First-principles data

(011) Al₂VO₅ surface [Cmcm]
functional: r2SCAN+U+rVV10
energy of adsorption Ead of H bound to an anion: -1.04 eV

(010) ZrVO₄ surface [P2/c]
functional: r2SCAN+U
energy of adsorption Ead of H bound to an anion: -0.83 eV

(100) TaMoO₅ surface [C2/c]
functional: r2SCAN+U
energy of adsorption Ead of H bound to an anion: -0.49 eV

(100) Mg₃NiO₄ surface [Pm3̄m]
functional: r2SCAN+U
energy of adsorption Ead of H bound to an anion: 1.15 eV

Cd2Mn3O8 [C2/m], (100) surface
functional: r2SCAN meta-GGA
energy of adsorption Ead of H bound to an anion: -0.34 eV

Sn6SiO8 [F-43m], (110) surface
functional: r2SCAN meta-GGA
energy of adsorption Ead of H bound to an anion: -0.57 eV

(011) CoTe₂O₅ surface [Pnma], on: anion
functional: r2SCAN+U
energy of adsorption Ead of H bound to an anion: 0.05 eV

(100) cubic nickel(II) oxide surface
functional: r2SCAN+U
energy of adsorption Ead of H bound to an anion: 1.15 eV

Gd₂W₃O₁₂ (gadolinium tungstate) [Pbcn], (100) face
functional: r2SCAN meta-GGA
energy of adsorption Ead of H bound to an anion: 1.24 eV

(101) CuMg₂V₂O₈ surface [P2₁/c]
functional: r2SCAN+U
energy of adsorption Ead of H bound to an anion: -1.61 eV

CuV₂O₆ (copper metavanadate) [P1̄], (010) face, on: anion
functional: r2SCAN+U
energy of adsorption Ead of H bound to an anion: -1.57 eV

(111̄) ZrSnO₄ surface [P2/c], on: anion
functional: r2SCAN meta-GGA
energy of adsorption Ead of H bound to an anion: -0.49 eV